Simulation summary

crystal & symmetry & method & energy separation between the spin-up and spin-down valence band maxima [eV] & CBM offset between the two spin channels [eV] \\
\hline
Ba₃IrO₆Zn & C2/c & DFT-r2SCAN & 0.18 & 2.15 \\
AlCoIrTa & F-43m & DFT-r2SCAN & 0.72 & 0.12 \\
CeCl₈NaSn₂ & P-1 & r²SCAN+U & 0.59 & 0.80 \\
C₁₂H₃₆Cl₂P₄W & I-42m & r²SCAN+rVV10 & 0.12 & 1.32 \\
EuN₂O₂Si₂ & P1 & DFT-r2SCAN & 3.88 & 0.43 \\
C₁₂H₁₆N₄NiO₄S & C2/c & r²SCAN+rVV10 & 0.33 & 0.70 \\
Ce₂HfSe₅ & Pnma & DFT-r2SCAN & 0.37 & 0.27 \\
Br₆Cl₂Fe₂Pd & P-3 & r²SCAN+U+rVV10 & 0.48 & 0.40 \\
CeEu₂O₆Ta & P2₁/c & r²SCAN+U & 3.83 & 0.01 \\
AgBr₄V & C2/c & r²SCAN+U+rVV10 & 0.06 & 1.29 \\
Gd₃MoO₇ & Pnma & r²SCAN+U & 1.20 & 0.41 \\
Ag₃F₆I₂Pu & C2/m & r²SCAN+U & 0.02 & 0.45 \\
EuHBr (europium hydride bromide) & P4/nmm & DFT-r2SCAN & 2.93 & 0.47 \\
Mg₃₀MnNbO₃₂ & P4/mmm & r²SCAN+U & 2.14 & 0.02 \\
B₂EuSe₄ & I422 & DFT-r2SCAN & 1.65 & 0.21 \\
CrO₁₄P₄V & P1 & r²SCAN+U & 0.97 & 0.11 \\
Cl₆CrIn₃ & R-3c & r²SCAN+U+rVV10 & 0.00 & 1.17 \\
K₄Pu₃S₈Sc & R-3m & r²SCAN+rVV10 & 1.80 & 0.48 \\
UCl3·7H2O & P-1 & r²SCAN+rVV10 & 4.27 & 0.06 \\
La₂PuS₅ & Pnma & DFT-r2SCAN & 0.44 & 0.93 \\
C₁₀H₁₄N₈NiO₂ & C2/m & r²SCAN+rVV10 & 0.10 & 1.28 \\
Mn₃O₁₄P₄Sr & P2₁/c & r²SCAN+U & 0.20 & 0.20 \\
ZnNiCoO(PO4)2 & Pnma & r²SCAN+U & 0.23 & 0.69 \\
La₃Np₂O₁₀ & P-1 & r²SCAN+U & 0.80 & 0.52 \\